Simulation summary

Crystal  Case  Theory  Remark  Result
amorphous SiO₂ (4.1 OH/nm²)  etch step (*O)2Si(OH)2 + HCl(g) → (*O)SiCl(OH)2 + *OH (HCl breaking the Si-O back bond), at a site where one Si atom starts bonded to O at 1.60, O at 1.63, O at 1.64, O at 1.64 Å, 1.45 nm² cell  ωB97M-V//r2SCAN+rVV10 with a CCSD(T) cluster correction  r2SCAN+rVV10 missed its lab check on barriers; one patch of a glass that a learned potential made; one site of one small amorphous model; the surface is metastable, as it has a lower form  activation barrier (from the adsorbed state) 1.59 eV; transition-state energy (relative to the separated reactants) 1.28 eV; reverse barrier 1.16 eV; overall barrier (largest rise from any state to a later one) 1.59 eV
dimer-reconstructed Si(100)-(2×1) surface with each dimer atom capped by one H  etch step (*Si)2(*SiH)SiH + HF(g) → (*Si)(*SiH)SiHF + *SiH (HF breaking the Si-Si back bond), 1.18 nm² cell  r2SCAN+rVV10  this method missed its lab check on barriers  activation barrier (from the adsorbed state) 1.64 eV; transition-state energy (relative to the separated reactants) 1.41 eV; reverse barrier 1.92 eV; overall barrier (largest rise from any state to a later one) 1.64 eV
amorphous Al₂O₃ (7.2 OH/nm²)  etch step *Al + *OH + HF(g) + HF(g) → *Al-F + HF(g) + H2O(g) (HF turning OH into H2O, with a second HF as the proton's relay), 1.11 nm² cell  rev-vdW-DF2//r2SCAN+rVV10  not checked against measurements; one patch of a glass that a learned potential made; other bonds change too; the surface is metastable, as it has a lower form  activation barrier (from the adsorbed state) 0.41 eV
otherwise clean silicon (001)-(2×1) surface  reaction SiH2* → SiH* + H* (decomposition of an adsorbed fragment; the group's H moves to a surface Si atom that is bonded to its site) bridging neighbouring atoms of two dimers in one row (Si and Ge), 2.36 nm² cell  HSE06-D3(BJ)//r2SCAN+rVV10  r2SCAN+rVV10 missed its lab check on barriers; a state with two lone dangling bonds may have a lower, spin-polarized form  activation barrier 1.02 eV; reverse barrier 0.93 eV
amorphous Si₃N₄, surface groups: 4.3 NH₂/nm² + 4.3 NH/nm²  reaction N-H* + Hf(OtBu)4 → N-Hf(OtBu)3* + tBuOH (Hf(OtBu)4 = tetrakis(tert-butoxo)hafnium) at a full inhibitor layer of acetic acid (bound by AcOH + NH2* → C2H3O2* + NH3; 4.3 per nm²), less one molecule per cell,, 1.16 nm² cell  HSE06-D3(BJ)//r2SCAN+rVV10  not checked against measurements; crowded by its periodic images; its edge-sharing tetrahedra may be unusually reactive; one patch of a glass that a learned potential made; the slab has a lower form  activation barrier (from the adsorbed state) 2.33 eV
clean a-HfO₂  ligand transfer O* + COCl2 → O-COCl* + Cl*, which hands Cl to a top Hf atom (originally bonded to 5 O), 1.19 nm² cell  RPBE//r2SCAN+rVV10  not checked against measurements; one patch of a glass that a learned potential made  activation barrier (from the adsorbed state) 0.27 eV; transition-state energy (relative to the separated reactants) 0.29 eV; reverse barrier 2.24 eV
TiN(111) surface with a full O monolayer at bulk-continuation N sites, one in three O present as O-H  reaction Mo(MeCp)(CO)2(NO) → Mo(MeCp)(CO)(NO)* + CO (Mo(MeCp)(CO)2(NO) = dicarbonyl(methylcyclopentadienyl)(nitrosyl)molybdenum), 0.93 nm² cell  RPBE//r2SCAN+rVV10  r2SCAN+rVV10 missed its lab check on barriers  activation barrier (from the adsorbed state) 2.34 eV; transition-state energy (relative to the separated reactants) 2.45 eV